| Formula | Symmetry | Case | Method | Remark | Energy per atom referenced to the P1-ordered phase with 100% unlike pairs [meV/atom] |
|---|---|---|---|---|---|
| CdHgV2O6 | P1, #1 | P1 atomic arrangement with 50% mixed pairs | r2SCAN | doubtful: it includes the strain energy of another functional's geometry | 25.13 |
| ZnInGaSe3Te | P1 | P1 order with 67% unlike pairs | r2SCANh | doubtful: it includes the strain energy of another functional's geometry | 5.776 |